Computed values

cubic perovskite cesium calcium fluoride [Pm3̄m, No. 221], biaxially strained by +2% in the (001) plane; DFT-LDA; volume: 18 Å^3/atom
YScIn₂N₄ [P2/m, No. 10]; SCAN (remark: doubtful: it includes the strain energy of another functional's geometry); energy per atom referenced to the Cmmm atomic arrangement: -16.94 meV/atom
ordered In₀.₅Ga₀.₅AlO₃ [Cm, No. 8], +3% (100) biaxial strain, out-of-plane dimension fixed; GGA-PBE; calculated bandgap energy: 2.1 eV
CaSnZr₂O₆ [Pmm2, No. 25]; GGA-PBE; hole effective mass (harmonic mean over directions): 1.444 m₀